DFT results

V_O at the 180° (100) domain wall in orthorhombic Pca2_1 HfO2, with the tetragonal pattern reversed and the polar layers in register, charge +2, defect at (0.25, 0.75, 0.25) of the non-polar parent's cell, 3-fold O site, one defect per 51 Å² of wall; HSE06 on r²SCAN+rVV10 geometries (remark: not checked against measurements; the wall slides freely from some places; the wall is held partway through a step, so it depends on the defects' spacing; uncorrected for its images' field, which can attract the wall); defect–domain-wall binding energy (positive = attractive): 1.259 eV
NiSi (nickel monosilicide) (Pnma, No. 62), point defect Sn(Ni); RPBE (remark: not checked against measurements); defect formation energy relative to the lowest-energy Sn site at the Ni-rich limit where a native defect becomes spontaneous: 3.96 eV; defect formation energy relative to the lowest-energy Sn site at the Si-rich limit where a native defect becomes spontaneous: 0.21 eV; formation energy above that of the most favorable Sn site, for chemical potentials at the middle of their allowed range: 2.09 eV